HSE06 run on Ge₄Se₃S in P1̄, Mg_Ge, ordered alloy, host site 2i (neighbors: 1 × S, 2 × Se, ⟨d⟩ = 2.53 Å) finished: single stable charge state of the dopant = 0.00 e